Computed values

| formula | case | method | remark | breaking Ti-N bond distance at the TS [angstrom] | length of the forming N-H bond in the transition state [angstrom] | ν‡ (magnitude of the imaginary frequency, fixed slab) [cm^-1] | net adsorbate charge at the transition state from Bader analysis [e] | E_ZPE(TS) − E_ZPE(IS) [eV] |
|---|---|---|---|---|---|---|---|---|
| reaction Ti(N(CH3)2)2Cl2* + H* → Ti(N(CH3)2)Cl2* + HN(CH3)2* on Si-terminated C54-TiSi2(111) precovered with 13.9 H per nm² | lateral cell area: 1.36 nm² | rev-vdW-DF2 | the surface itself rearranges; the layer rearranges into a higher form than its reference, and a lower one may exist; may include a further rebuilding of the surface; the barrier may be too low, as DFT didn't follow the whole path; DFT didn't follow the whole path | 1.98 | 1.48 | 1386 | -0.33 | -0.03 |